Computed values

Task: estimate the harmonic transition-state theory on r2SCAN+rVV10//rev-vdW-DF2 result for the surface reaction CNH₂_ads → NH₂_ads + C_ads over Mo(111) (remark: the same calculation in rev-vdW-DF2 missed its lab check on barriers; a lower minimum than the products' lies just after the saddle).
Answer: log10 of the backward rate constant in s⁻¹ (300 °C, per site at unit coverages) -1.5

Task: estimate the harmonic transition-state theory on r2SCAN+rVV10//rev-vdW-DF2 result for the reaction Al(N(CH3)2)(acac)* → Al(N(CH3)2)* + acac* on Al-terminated θ-CuAl2(001) (acac: acetylacetonate) (remark: the same calculation in rev-vdW-DF2 missed its lab check on barriers; the surface itself rearranges; DFT didn't follow the whole path).
Answer: log10 of the backward rate constant in s⁻¹ (300 °C, per site at unit coverages) 6.1

Task: estimate the harmonic transition-state theory on RPBE//rev-vdW-DF2 result for the reaction Al(CH3)3Cl* + RhCl2* → Al(CH3)2Cl* + Rh(CH3)Cl2* on Rh(111) (remark: only an estimate, as no saddle converged; further bonds break past the saddle).
Answer: log10 of the backward rate constant in s⁻¹ (300 °C, per site at unit coverages) 3.3

Task: estimate the harmonic transition-state theory on rev-vdW-DF2 result for the reaction HCOOH* → HCO* + OH* on Ru(0001) precovered with 1.9 (EtCp) per nm² (slab cell with a surface area of 1.59 nm²) (remark: this method missed its lab check on clean surfaces' barriers; an adsorbed state may be short-lived).
Answer: log10 of the backward rate constant in s⁻¹ (300 °C, per site at unit coverages) 6.7

Task: estimate the harmonic transition-state theory on optB88-vdW//rev-vdW-DF2 result for the reaction NbCp(CO)4* → NbCp(CO)3* + CO* on Si-terminated NbSi2(10-12) (remark: the same calculation in rev-vdW-DF2 missed its lab check on barriers; the surface itself rearranges).
Answer: log10 of the backward rate constant in s⁻¹ (300 °C, per site at unit coverages) -2.6

Q: What does harmonic transition-state theory on rev-vdW-DF2 give for the reaction Ta(CO)* → Ta* + CO* on N-terminated ε-TaN(10-11) (remark: this method missed its lab check on barriers; a lower minimum than the products' lies just after the saddle)?
A: The log10 of the backward rate constant in s⁻¹ (300 °C, per site at unit coverages) is 13.1.

Task: estimate the harmonic transition-state theory on RPBE//rev-vdW-DF2 result for the reaction Co(iPr-dad)2* → Co(CH3CH(CH3)NCHCHNC(CH3)CH3)(iPr-dad)* + H* on Al/Co-terminated CoAl(110) (iPr-dad: 1,4-diisopropyl-1,4-diazabutadiene) (remark: the program warned about an electronic state).
Answer: log10 of the backward rate constant in s⁻¹ (300 °C, per site at unit coverages) -6.0 and log10 of the reaction probability per collision from the gas (300 °C) -23.4

Task: estimate the harmonic transition-state theory on optB88-vdW//rev-vdW-DF2 result for the reaction of adsorbed SiF with adsorbed H to give adsorbed HF and adsorbed Si on the Si-terminated (112) surface of tetragonal WSi₂ (remark: the same calculation in rev-vdW-DF2 missed its lab check on barriers).
Answer: log10 of the backward rate constant in s⁻¹ (300 °C, per site at unit coverages) 8.0